Simulation summary

At the PBEsol (partly with r2SCAN force constants) + T-matrix and Boltzmann transport level, a Be dopant on a C site (Be_C) in 4H-SiC (4H, C(k) site, q = -2, defect concentration 1×10²⁰ cm⁻³, free-carrier scattering neglected, directionally averaged) (remark: the same calculation in r2SCAN missed its lab check on dopants that give free carriers; the defect's scattering is probably a little low; the change in the bonds probably reaches beyond the atoms calculated) shows a phonon thermal conductivity at 300 K with defect-induced force-constant changes but no mass difference of 246 W/mK. At the r2SCAN + T-matrix and Boltzmann transport level, a Na dopant on a Zn site (Na_Zn) in Ga1 In1 O4 Zn1 [No. 160] (ordered structure, charge state -1, phonon-carrier scattering neglected, defect concentration 1×10²⁰ cm⁻³, directionally averaged) (remark: this method missed its lab check on dopants that give free carriers; the change in the bonds probably reaches beyond the atoms calculated; the real, disordered material conducts heat much less well) shows a phonon thermal conductivity at 300 K with the defect's mass mismatch but unchanged force constants of 23.5 W/mK. At the r2SCAN + T-matrix and Boltzmann transport level, a Li dopant on an Al site (Li_Al) in wurtzite AlN (-2 charge state, excluding phonon scattering by free carriers, isotropic average) (remark: this method missed its lab check on dopants that give free carriers; the defect's scattering is probably a little low) shows a 300 K lattice thermal conductivity at a defect density of 1E17 cm-3 of 344 W/mK, a lattice thermal conductivity κ_L (300 K, 1e18 defects/cm³) of 342 W/mK, a lattice thermal conductivity at 300 K for a defect concentration of 1 × 10¹⁹ cm⁻³ of 323 W/mK, a lattice contribution to the thermal conductivity at 300 K with 1 × 10²⁰ defects per cm³ of 223 W/mK and a 300 K lattice thermal conductivity at a defect density of 1E21 cm-3 of 87.3 W/mK. At the PBEsol (partly with r2SCAN force constants) + T-matrix and Boltzmann transport level, Sb on Si's site in zinc-blende GeSi [F-43m] (ordered model, charge +1, no free-carrier scattering, 1e20 defects/cm³) (remark: the same calculation in r2SCAN missed its lab check on dopants that give free carriers; the real, disordered material conducts heat much less well) shows a lattice thermal conductivity κ_L at 300 K for a boundary mean free path of 20 nm of 7.89 W/mK, a lattice thermal conductivity κ_L at 300 K for a boundary mean free path of 100 nm of 16.5 W/mK and a lattice thermal conductivity κ_L at 300 K for a boundary mean free path of 1000 nm of 28.5 W/mK. According to r2SCAN + T-matrix and Boltzmann transport, interstitial F in zinc-blende GaAs [F-43m] (charge -1, no free-carrier scattering, 1e20 defects/cm³) (remark: this method missed its lab check on dopants that give free carriers; the defect's scattering is probably a little low) has a lattice thermal conductivity at 300 K with defect scattering from force-constant changes only (defect mass neglected) of 24.3 W/mK. According to HSE06 (partly with r2SCAN force constants) + T-matrix and Boltzmann transport, B on N's site in β-Si3N4 [P63/m] (2c (on the threefold axis) N site, neutral, B relaxed off the site, 1e20 defects/cm³, averaged over directions) (remark: the same calculation in r2SCAN missed its lab check; this method makes the pure crystal's conductivity far too high) has a phonon thermal conductivity at 300 K with the defect's mass mismatch but unchanged force constants of 201 W/mK and a phonon thermal conductivity at 300 K with defect-induced force-constant changes but no mass difference of 132 W/mK. At the HSE06 (partly with r2SCAN force constants) + T-matrix and Boltzmann transport level, a Cu dopant on an Al site (Cu_Al) in α-Al2O3 (zero charge, 2 unpaired e⁻, directional avg.) (remark: the same calculation in r2SCAN missed its lab check; leaves out scattering by the defect's spin or reorientation) shows a 300 K lattice thermal conductivity at a defect density of 1E17 cm-3 of 37.3 W/mK, a lattice thermal conductivity κ_L (300 K, 1e18 defects/cm³) of 37.3 W/mK, a lattice thermal conductivity at 300 K for a defect concentration of 1 × 10¹⁹ cm⁻³ of 36.8 W/mK, a lattice contribution to the thermal conductivity at 300 K with 1 × 10²⁰ defects per cm³ of 33.3 W/mK and a 300 K lattice thermal conductivity at a defect density of 1E21 cm-3 of 22.1 W/mK. According to r2SCAN + T-matrix and Boltzmann transport, a N dopant on an O site (N_O) in beta-Ga2O3 (3-fold O site (2 tetrahedral Ga neighbors), q = 0, 1 unpaired e⁻, orientational average) (remark: this method missed its lab check; leaves out scattering by the defect's spin or reorientation) has a 300 K lattice thermal conductivity at a defect density of 1E17 cm-3 of 18.7 W/mK, a lattice thermal conductivity κ_L (300 K, 1e18 defects/cm³) of 18.7 W/mK, a lattice thermal conductivity at 300 K for a defect concentration of 1 × 10¹⁹ cm⁻³ of 18.7 W/mK, a lattice contribution to the thermal conductivity at 300 K with 1 × 10²⁰ defects per cm³ of 18.3 W/mK and a 300 K lattice thermal conductivity at a defect density of 1E21 cm-3 of 16.3 W/mK. According to PBEsol (partly with r2SCAN force constants) + T-matrix and Boltzmann transport, a Mo dopant on a B site (Mo_B) in B1 N1 [No. 216] (net charge: +1, unpaired electrons: 2, free-carrier scattering omitted) (remark: the same calculation in r2SCAN missed its lab check on dopants that give free carriers; the defect's scattering is probably a little low; leaves out scattering by the defect's spin or reorientation; from a small supercell, whose images affect the defect strongly) has a 300 K lattice thermal conductivity at a defect density of 1E17 cm-3 of 864 W/mK, a lattice thermal conductivity κ_L (300 K, 1e18 defects/cm³) of 833 W/mK, a lattice thermal conductivity at 300 K for a defect concentration of 1 × 10¹⁹ cm⁻³ of 689 W/mK, a lattice contribution to the thermal conductivity at 300 K with 1 × 10²⁰ defects per cm³ of 324 W/mK and a 300 K lattice thermal conductivity at a defect density of 1E21 cm-3 of 78.2 W/mK. According to r2SCAN + T-matrix and Boltzmann transport, a Sn dopant on a Ge site (Sn_Ge) in argutite (GeO2) (neutral charge state, isotropic average) (remark: this method missed its lab check) has a 300 K lattice thermal conductivity at a defect density of 1E17 cm-3 of 53.5 W/mK, a lattice thermal conductivity κ_L (300 K, 1e18 defects/cm³) of 53.4 W/mK, a lattice thermal conductivity at 300 K for a defect concentration of 1 × 10¹⁹ cm⁻³ of 52.5 W/mK, a lattice contribution to the thermal conductivity at 300 K with 1 × 10²⁰ defects per cm³ of 46.3 W/mK and a 300 K lattice thermal conductivity at a defect density of 1E21 cm-3 of 28.8 W/mK. At the PBEsol (partly with r2SCAN force constants) + T-matrix and Boltzmann transport level, a substitutional Y dopant (Y_C) in C [No. 227] ([defect] = 1×10²⁰ cm⁻³, q = -1, ignoring scattering from mobile carriers) (remark: the same calculation in r2SCAN missed its lab check on dopants that give free carriers; from a small supercell, whose images affect the defect strongly) shows a phonon thermal conductivity at 300 K with the defect's mass mismatch but unchanged force constants of 568 W/mK and a phonon thermal conductivity at 300 K with defect-induced force-constant changes but no mass difference of 480 W/mK. According to r2SCAN + T-matrix and Boltzmann transport, interstitial H in zinc-blende AlAs [F-43m] (charge -1, no free-carrier scattering) (remark: this method missed its lab check on dopants that give free carriers; the defect's scattering is probably a little low) has a 300 K lattice thermal conductivity at a defect density of 1E17 cm-3 of 100 W/mK, a lattice thermal conductivity κ_L (300 K, 1e18 defects/cm³) of 98.3 W/mK, a lattice thermal conductivity at 300 K for a defect concentration of 1 × 10¹⁹ cm⁻³ of 83.3 W/mK, a lattice contribution to the thermal conductivity at 300 K with 1 × 10²⁰ defects per cm³ of 44.5 W/mK and a 300 K lattice thermal conductivity at a defect density of 1E21 cm-3 of 17.8 W/mK. According to HSE06 (partly with r2SCAN force constants) + T-matrix and Boltzmann transport, a Mn dopant on a Mg site (Mn_Mg) in periclase (MgO) (defect conc. 1E20/cm3, q = +2, 3 unpaired e⁻, excl. free-carrier scattering) (remark: the same calculation in r2SCAN missed its lab check on dopants that give free carriers; leaves out scattering by the defect's spin or reorientation) has a phonon thermal conductivity at 300 K with the defect's mass mismatch but unchanged force constants of 48.0 W/mK. At the PBEsol (partly with r2SCAN force constants) + T-matrix and Boltzmann transport level, H on O's site in rutile SnO2 [P42/mnm] (charge +1, no free-carrier scattering, averaged over directions) (remark: the same calculation in r2SCAN missed its lab check on dopants that give free carriers; the defect's scattering is probably a little low; rough, as a distortion around the defect is nearly unstable) shows a 300 K lattice thermal conductivity at a defect density of 1E17 cm-3 of 38.3 W/mK, a lattice thermal conductivity κ_L (300 K, 1e18 defects/cm³) of 38.1 W/mK, a lattice thermal conductivity at 300 K for a defect concentration of 1 × 10¹⁹ cm⁻³ of 35.9 W/mK, a lattice contribution to the thermal conductivity at 300 K with 1 × 10²⁰ defects per cm³ of 26.4 W/mK and a 300 K lattice thermal conductivity at a defect density of 1E21 cm-3 of 11.2 W/mK. According to r2SCAN + T-matrix and Boltzmann transport, a substitutional Mo dopant (Mo_Si) in diamond cubic Si (neutral defect with 2 unpaired electrons, concentration 1 × 10²⁰ cm⁻³) (remark: this method missed its lab check; leaves out scattering by the defect's spin or reorientation) has a phonon thermal conductivity at 300 K with the defect's mass mismatch but unchanged force constants of 87.1 W/mK and a phonon thermal conductivity at 300 K with defect-induced force-constant changes but no mass difference of 101 W/mK. According to r2SCAN + T-matrix and Boltzmann transport, an Al dopant on an In site (Al_In) in ZB InP (neutral charge state) (remark: this method missed its lab check) has a 300 K lattice thermal conductivity at a defect density of 1E17 cm-3 of 64.1 W/mK, a lattice thermal conductivity κ_L (300 K, 1e18 defects/cm³) of 63.2 W/mK, a lattice thermal conductivity at 300 K for a defect concentration of 1 × 10¹⁹ cm⁻³ of 56.4 W/mK, a lattice contribution to the thermal conductivity at 300 K with 1 × 10²⁰ defects per cm³ of 33.4 W/mK and a 300 K lattice thermal conductivity at a defect density of 1E21 cm-3 of 13.5 W/mK.